Calculated properties

Within DFT-HSE06, La6Pd12PtZn4 in Im-3m (far pair) is found to have a N(E) within ~0.4 eV of E$_{F}$ of 0.326 states/eV per atom.
Within DFT-r2SCAN, ZrCuGa in Pnma is found to have a N(E) within ~0.4 eV of E$_{F}$ of 0.649 states/eV per atom.
L12 Pt3Ag in Pm-3m was studied in SCAN, where its N(E) within ~0.4 eV of E$_{F}$ equals 0.763 states/eV per atom.
Within rev-vdW-DF2, La$_{2}$PtSe in P6$_{3}$/mmc is found to have a N(E) within ~0.4 eV of E$_{F}$ of 0.659 states/eV per atom.